crystal  symmetry  method  mean atomic volume [Å3/atom]
ordered Sr0.8Ca0.2Te  I4/mmm  HSE06 hybrid DFT  36.6
ordered Ta0.25Nb0.75Ru3  Im-3m  HSE06 hybrid DFT  14.3